First-principles data

crystal & case & method & remark & result \\
\hline
methylated amorphous SiO2 (a model of SiOCH), with 2.8 Si-CH3 and 1.4 OH per nm² & bis(ethylcyclopentadienyl)ruthenium adsorbed on a full inhibitor layer of butyltrihydroxysilane (bound by Si(nBu)(OH)3 → SiC4H11O3* + H*; 2.8 per nm²), less one molecule per cell,, 1.45 nm² cell & transition-state theory on rev-vdW-DF2//r2SCAN+rVV10 & not checked against measurements; one patch of a glass that a learned potential made; the slab may have a lower form; with estimated vibrations & Arrhenius activation energy of molecular desorption at 250 °C 0.70 eV; log10(k$_{des}$/s⁻¹) for molecular desorption at 150 °C 9.9; log10(k$_{des}$/s⁻¹) for molecular desorption at 250 °C 11.5; log10(k$_{des}$/s⁻¹) for molecular desorption at 350 °C 12.6 \\
a-Si$_3$N$_4$ with 4.3 NH$_2$/nm² and 4.3 NH/nm² & tricarbonyl(trimethylenemethane)ruthenium adsorbed on a full inhibitor layer of acetic acid (bound by AcOH + NH2* → C2H3O2* + NH3; 4.3 per nm²), less one molecule per cell,, lateral cell area: 1.16 nm² & transition-state theory on HSE06-D3(BJ)//r2SCAN+rVV10 & not checked against measurements; one patch of a glass that a learned potential made; the slab has a lower form; with estimated vibrations & Arrhenius activation energy of molecular desorption at 250 °C 0.55 eV; log10(k$_{des}$/s⁻¹) for molecular desorption at 150 °C 11.0; log10(k$_{des}$/s⁻¹) for molecular desorption at 250 °C 12.3; log10(k$_{des}$/s⁻¹) for molecular desorption at 350 °C 13.1 \\
clean (0001) surface of ruthenium & (cyclopentadienyl)tris(dimethylamido)hafnium adsorbed on a full inhibitor layer of HCOOH (bound by HCOOH → CHO2* + ½ H2; 7.6 per nm²), less one molecule per cell,, lateral cell area: 1.57 nm² & transition-state theory on rev-vdW-DF2//r2SCAN+rVV10 & not checked against measurements; with estimated vibrations & Arrhenius activation energy of molecular desorption at 250 °C 0.77 eV; log10(k$_{des}$/s⁻¹) for molecular desorption at 150 °C 9.9; log10(k$_{des}$/s⁻¹) for molecular desorption at 250 °C 11.7; log10(k$_{des}$/s⁻¹) for molecular desorption at 350 °C 12.9 \\
amorphous HfO$_2$ film surface with an areal OH density of 6.7/nm² & tetrakis(dimethylamido)hafnium adsorbed on a full inhibitor layer of chlorotrimethylsilane (bound by SiMe3Cl + H* → SiC3H9* + HCl; 2.5 per nm²), lateral cell area: 1.19 nm² & transition-state theory on optB88-vdW//r2SCAN+rVV10 & not checked against measurements; one patch of a glass that a learned potential made; with estimated vibrations & Arrhenius activation energy of molecular desorption at 250 °C 1.08 eV; log10(k$_{des}$/s⁻¹) for molecular desorption at 150 °C 6.2; log10(k$_{des}$/s⁻¹) for molecular desorption at 250 °C 8.7; log10(k$_{des}$/s⁻¹) for molecular desorption at 350 °C 10.4 \\
clean (110) surface of tungsten & HfCl4 adsorbed on a full inhibitor layer of trimethoxy(propyl)silane (bound by Si(nPr)(OMe)3 → SiC5H13O2* + CH2O* + ½ H2; 2.0 per nm²), lateral cell area: 1.48 nm² & transition-state theory on optB88-vdW//r2SCAN+rVV10 & not checked against measurements; with estimated vibrations & Arrhenius activation energy of molecular desorption at 250 °C 1.85 eV; log10(k$_{des}$/s⁻¹) for molecular desorption at 150 °C -4.3; log10(k$_{des}$/s⁻¹) for molecular desorption at 250 °C -0.1; log10(k$_{des}$/s⁻¹) for molecular desorption at 350 °C 2.8 \\
bare TiN(100) & MoCl5 adsorbed on a full inhibitor layer of HCOOH (bound by HCOOH → CHO2* + ½ H2; 5.6 per nm²), 1.78 nm² cell & transition-state theory on rev-vdW-DF2//r2SCAN+rVV10 & not checked against measurements; each molecule is taken to wait as the bound ion; the adsorbed precursor is ionized, so this holds only at about one per cell; with estimated vibrations & Arrhenius activation energy of molecular desorption at 400 °C 0.97 eV; log10(k$_{des}$/s⁻¹) for molecular desorption at 250 °C 7.5; log10(k$_{des}$/s⁻¹) for molecular desorption at 400 °C 9.6; log10(k$_{des}$/s⁻¹) for molecular desorption at 550 °C 10.9 \\
amorphous Al$_2$O$_3$ film surface with an areal OH density of 7.2/nm² & 3-hexyne adsorbed, lateral cell area: 1.11 nm² & transition-state theory on ωB97M-V//r2SCAN+rVV10 & not checked against measurements; includes a surface proton's move; one patch of a glass that a learned potential made; the slab has a lower form & Arrhenius activation energy of molecular desorption at 250 °C 0.72 eV; log10(k$_{des}$/s⁻¹) for molecular desorption at 150 °C 8.2; log10(k$_{des}$/s⁻¹) for molecular desorption at 250 °C 9.9; log10(k$_{des}$/s⁻¹) for molecular desorption at 350 °C 11.0; log10(k$_{des}$/s⁻¹) for molecular desorption at 450 °C 11.8 \\
bare Mo(110) & bis(ethylbenzene)molybdenum adsorbed on a full inhibitor layer of acetic acid (bound by AcOH → C2H3O* + O* + ½ H2; 3.9 per nm²), 1.54 nm² cell & transition-state theory on optB88-vdW//r2SCAN+rVV10 & not checked against measurements; its electronic state is in doubt; with estimated vibrations & Arrhenius activation energy of molecular desorption at 250 °C 1.35 eV; log10(k$_{des}$/s⁻¹) for molecular desorption at 150 °C 2.3; log10(k$_{des}$/s⁻¹) for molecular desorption at 250 °C 5.4; log10(k$_{des}$/s⁻¹) for molecular desorption at 350 °C 7.5 \\